With PBEsol, we obtain for Co$_9$AuSn$_2$ (#164) a volume of 12.5 Å³/atom.
Calculations on CdMg$_3$Zn$_4$Se$_8$ (#156) with r2SCAN+rVV10 yield a volume of 24.5 Å³/atom.